Calculated properties

Calculations on H_i in AgBi4F13 [I-4, #82] (defect formation energy minimized over growth conditions) with r2SCAN with HSE06 band edges yield a formation energy (charge +1, Fermi level at VBM) of -1.54 eV, a formation energy (charge 0, Fermi level at VBM) of 2.83 eV and a formation energy (charge -1, Fermi level at VBM) of 5.43 eV.
Calculations on V_Cu in CuAlTeSe [Cc, #9] (defect formation energy minimized over growth conditions) with r2SCAN with HSE06 band edges yield a formation energy (charge 0, Fermi level at VBM) of 0.74 eV and a formation energy (charge -1, Fermi level at VBM) of 0.81 eV.
Calculations on a substitutionally disordered alloy of InGaSe (In content 25%) [P63/mmc, #194] with r2SCAN+rVV10 yield an enthalpy of formation of -0.66 eV/atom.
Calculations on the NbVO4(110) surface [C2/m, #12] (outermost layer O, subsurface O and V, from the bulk band edges) with hybrid DFT (HSE06) yield a valence band maximum below the vacuum level of 6.16 eV.
In the lab, Nb2O5 (phase not stated) shows an electron affinity of 4.25 eV (from conduction band minimum versus vacuum). With DFT (r2SCAN), we obtain for the R-Nb2O5(100) surface [C2/m, #12] (outermost layer O, subsurface NbO, from the bulk band edges) a conduction band minimum below the vacuum level of 4.48 eV.
With r2SCAN with HSE06 band edges, we obtain for N_S in ordered ZnSe0.25S0.75 [R3m, #160] (Wyckoff position 3a (0, 0, 0.56)) a transition level ε(0/1-) measured from the VBM of 0.13 eV and a transition level ε(0/1-) measured down from the CBM of 2.59 eV.
With DFT (r2SCAN), we obtain for dilute-limit Zr incorporation in AlTi3N4 [Pm-3m, #221] (remark: it replaces Al) a solution energy referenced to the solute chemical potential at saturation of -2.01 eV and a solute-induced volume change of 5.8 Å³ per solute atom.
With hybrid DFT (HSE06), we obtain for a Li_i-Sr_Hf pair in monoclinic HfO2 [P21/c, #14] (remark: the host may rearrange around Sr_Hf(0)) a pairing energy (> 0 is attractive) for neutral pair from neutral constituents of 4.54 eV.
With r2SCAN+rVV10, we obtain for the (101) surface of chalcopyrite InAlAs2 [I-42d] (ending in half a plane of As over In) a tensile surface stress τ averaged over in-plane directions of 1.7 N/m.
With DFT (r2SCAN), we obtain for the Ti5CN4(010) surface [Immm, #71] (outermost layer Ti5CN4, subsurface Ti5CN4) a work function φ of 2.97 eV.
With r2SCAN with HSE06 band edges, we obtain for O_i in 2H-AgAlO2 a photoluminescence linewidth at 300 K for recombination of a conduction-band electron with the defect in charge state +1 of 0.40 eV.
With DFT (r2SCAN), we obtain for a dilute Cu solute in YB6 [Pm-3m] (remark: it replaces Y; with a chemical potential of -3.23 eV for the replaced atom) a heat of solution with respect to the pure elemental solute of 0.84 eV.